Simulation summary

With PET-OMat-S (machine-learned potential), we obtain for the (001) surface of wulfenite (PbMoO4) (I41/a) (12.0 Å film) a γ_surf of 0.19 J/m2. With DFT-PBEsol, we obtain for the (001) surface of B20 NiSi (P213) (4.5 Å film) (remark: doubtful: it includes the strain energy of another functional's geometry) a γ_surf of 1.44 J/m2. With DFT (r2SCAN), we obtain for B2 LiAg(110) surface (6.7 Å thick film) a γ_surf of 0.70 J/m2. With MACE-MPA-0 (machine-learned potential), we obtain for manganese disulfide(001) surface (#205) (5.4 Å thick film) a γ_surf of 0.67 J/m2.